1. W2C (space group Pbcn, no. 60): AM05 formation energy -0.07 eV/atom [expt.: W2C (phase not stated): formation enthalpy = -6.3 kcal/mol (298 K, combustion calorimetry)]
2. Ti2SrPbO6 (space group P4mm, no. 99): DFT (PBEsol) (remark: doubtful) CBM effective mass 0.63 m_e
3. AlIn6As7 (space group I-4m2, no. 119): DFT-LDA crystal density 5.511 g/cm³, average distance from each atom to its closest neighbor 2.579 Å, unit-cell edge length a 4.232 Å, unit cell dimension c 41.73 Å, average distance from the As site to its 4 nearest neighbors 2.589 Å
4. Li2ZnTiH8 (space group P-1): mBJ directional harmonic mean hole mass ⟨1/mh*⟩⁻¹ 2.108 m_e
5. HfN (space group P63/mmc, no. 194), -1% biaxial strain in the (0001) plane: PW91 (remark: doubtful) Fermi-surface average of vF 4.910 10⁵ m/s
6. NiCoBr4, nanosheet, +1.5% biaxial strain in its plane: WC largest atomic spin magnetic moment 2.480 μB
7. VHf2 (space group P-3m1, no. 164), -2% biaxial strain in the (0001) plane: DFT (PBE) unit-cell edge length a 3.081 Å, unit cell dimension c 14.04 Å, crystal density 11.74 g/cm³, average distance from each atom to its closest neighbor 2.797 Å, shortest bond length from Hf to its first coordination sphere 2.855 Å, longest Hf–neighbour distance in the first coordination sphere 3.201 Å
8. Pb4Sn2Bi2O13 (space group Imm2): optB88-vdW formation energy -1.33 eV/atom
9. HfCoSi2 (space group Pmmm): PET-OMat-S (machine-learned potential) volume per atom 14.1 Å3/atom
10. MnBi2GeTe5 (space group P3m1, no. 156): rev-vdW-DF2 computed E_gap 0.45 eV
11. Ta2Nb3C5 (space group C2/m): DFT-LDA electronic density of states near the Fermi level (within about 0.2 eV) 0.336 states/eV per atom
12. Mo3TiS8 (space group P-6m2, no. 187): GFN1-xTB (tight binding) (remark: doubtful: it relaxed to a cell whose proportions differ from the given one's by over 8%) computed E_gap 0.15 eV